Simulation summary

## product adduct in the gas-phase ligand-exchange reaction of Ga(C2H5)3 with BH3 to give GaH(C2H5)2 and BH2CH2CH3, in the singlet electronic state
ωB97M-V//ωB97X-D3(BJ) results
remark: not checked against measurements
enthalpy at 298 K relative to the separated reactants: -147.9 kJ/mol

## pristine copper (111) substrate, F atom (bonded to 2 Cu of the surface; one of 3 alike) of reacted SF6 (split into F3S (with no bond to the surface) and 3 × F (on Cu)), at a coverage of 1.14/nm²
r²SCAN ΔSCF on r²SCAN+rVV10 geometries results
remark: not checked against measurements; other products may be lower
core-level F 1s binding-energy shift (relative to F bonded to S in gaseous SF6, after adding the adsorbate-free surface's work function): -6.83 eV
initial-state part of the F 1s shift (relative to F bonded to S in gaseous SF6, after adding the adsorbate-free surface's work function): -2.56 eV
final-state (screening) part of the F 1s shift (relative to F bonded to S in gaseous SF6, after adding the adsorbate-free surface's work function): -4.27 eV

## cuprostibite (Cu2Sb)
r²SCAN + SOC + Boltzmann transport results
remark: the same calculation in r2SCAN missed its lab check
phonon-limited resistivity at 673 K (along a): 21.3 μΩ cm
phonon-limited resistivity at 673 K (along c): 28.1 μΩ cm
phonon-limited resistivity at 673 K (averaged over directions): 23.2 μΩ cm

## orthorhombic Ba3Al2Ge2 (Immm), r2SCAN-optimized geometry with lattice parameters a < b < c
r²SCAN + SOC results
mean Fermi velocity: 3.86 ×10⁵ m/s

## bixbyite In2O3 (Ia-3), Cu migration by the interstitial mechanism, path: the lowest for long-range travel, charge +2
r²SCAN results
remark: a rival form or path lies close; not checked against measurements
migration volume (positive if pressure raises the barrier): 4.9 Å³

## gas-phase ion-pair formation e⁻ + AlMe(NiPr2) → AlMe⁺ + NiPr2⁻ + e⁻
PBE0-D3(BJ)//ωB97X-D3(BJ) results
remark: not checked against measurements
thermochemical threshold energy at 0 K: 9.35 eV

## gas-phase reaction AsCl2(OtBu) → AsCl2 + OtBu
a collision-limit estimate on r²SCAN-D4//PBE0-D3(BJ) results
remark: not checked against measurements
log10 of an upper bound on the high-pressure rate constant in s⁻¹ (200 °C): -11.8
log10 of an upper bound on the high-pressure rate constant in s⁻¹ (300 °C): -6.3
log10 of an upper bound on the high-pressure rate constant in s⁻¹ (400 °C): -2.5

## 5-layer stack of MoS2 in AbA CaC BcB AbA BaB stacking, site order: bottom to top, uppercase = anion
LDA results
remark: not checked against measurements
lattice constant (fixed at the lone layer's): 3.120 Å
electrostatic potential step (vacuum above minus below): 249.3 mV
out-of-plane 2D polarization (positive upward): 2.207 pC/m

## adsorbed SiCl4 on hydroxylated bixbyite-type Y2O3(111), 3.1 bridging OH/nm², coverage 0.52 per nm², reacted: split into SiCl3 (on O and Y) and Cl (on Y), 1 Si-Cl bond opened
ωB97M-V//r²SCAN+rVV10 results
remark: not checked against measurements; other products may be lower
reactive adsorption energy from the gas (negative if exothermic): -4.30 eV

## reaction cyclo[CH(SiI2)CHCHCHCH]* → cyclo[CH(SiI)CHCHCHCH]* + I* on Si-terminated TiSi(210) (axes b < c < a)
r²SCAN+rVV10//rev-vdW-DF2 results
remark: not checked against measurements
reaction energy (each species adsorbed separately): -0.06 eV

## the gas-phase dissociative ionization e⁻ + GaH(NMe3) → Ga(NMe3)⁺ + H + 2 e⁻
ωB97M-V//ωB97X-D3(BJ) results
remark: not checked against measurements
thermochemical threshold energy at 0 K: 7.59 eV

## a-InGaZnO (In:Ga:Zn = 1:1:2), O atom (bonded to 1 In and 2 Ga; 3.17 Å from the defect) at interstitial H (charge +1; as a hydroxyl; nearest metals In at 2.5 Å, Zn at 2.5 Å, In at 2.7 Å, In at 2.7 Å and Zn at 2.7 Å)
r²SCAN results
remark: not checked against measurements; a learned potential made the glass; without the cell's charged background, about 0.2 eV higher per unit of positive charge; with the core hole its sign may differ
initial-state O 1s binding-energy shift (relative to its element's mean in the defect-free film): 0.15 eV
initial-state O 1s binding-energy shift (relative to the same atom without the defect): 0.08 eV

## amorphous In-Ga-O with In:Ga = 1:2, In atom (neighbours O at 2.07, 2.09, 2.13, 2.13, 2.21 and 2.53 Å; nearest metal Ga at 3.01 Å; 3.4 Å from the defect) at an O vacancy (charge +1; the missing O was bonded to 3 Ga; nearest metals Ga at 1.9 Å, Ga at 2.0 Å, Ga at 2.5 Å, In at 3.2 Å and Ga at 3.3 Å)
r²SCAN results
remark: not checked against measurements; a learned potential made the glass; it may ionize in a larger cell; this method's Ga and In couplings were 30 to 70% too small in two measured radicals; the isotropic part lacks core polarization; this form is never the stable one in HSE06
isotropic ¹¹⁵In hyperfine coupling: 102 MHz
principal ¹¹⁵In hyperfine value (smallest in size): 100 MHz
principal ¹¹⁵In hyperfine value (middle in size): 101 MHz
principal ¹¹⁵In hyperfine value (largest in size): 105 MHz

## zinc-blende SiGe (F-43m), Hg on Si's site, an ordered alloy, in its lowest form at each charge
r²SCAN results
remark: not checked against measurements
isotropic principal value of the elastic dipole (positive if it expands the crystal) (charge -2, Fermi level at the valence band top): 6.0 eV

## amorphous HfO2 film surface with an areal OH density of 6.7/nm², reaction O-H* + Hf(NMe2)4 → O-Hf(NMe2)3* + HNMe2 (Hf(NMe2)4 = tetrakis(dimethylamido)hafnium) at a full inhibitor layer of butylphosphonic acid (bound by BuPO3H2 + OH* → PC4H10O3* + H2O; 3.3 per nm²), 1.19 nm² periodic slab, gas held at 10 Pa
transition-state theory on r²SCAN+rVV10 results
remark: not checked against measurements; from a constrained structure, not a true saddle; one patch of a glass that a learned potential made; with estimated vibrations
log10 of the prefactor of the reaction from the adsorbed state in s⁻¹ (250 °C): 9.9
log10 of the rate constant of the reaction from the adsorbed state in s⁻¹ (250 °C): -11.2

## cubic NiSi2 (Fm-3m), freestanding (100) thin film (t = 2.87 nm), 21-atomic-layer slab, Si termination on both surfaces, 300 K, current ∥ [011]
RPBE on rescaled r²SCAN geometries results
remark: not checked against measurements
ballistic conductance per width (Fermi level shifted by -0.2 eV): 20.6 G₀/nm
ballistic conductance per width (Fermi level shifted by -0.1 eV): 21.4 G₀/nm
ballistic conductance per width (Fermi level shifted by +0.1 eV): 25.2 G₀/nm
ballistic conductance per width (Fermi level shifted by +0.2 eV): 25.6 G₀/nm